Calculated properties

According to PBE, Ti2NbN3 [No. 164] (+2.4% biaxial strain in the (0001) plane) has a mean density of states in a window of roughly ±0.2 eV centred on EF of 0.444 states/eV per atom.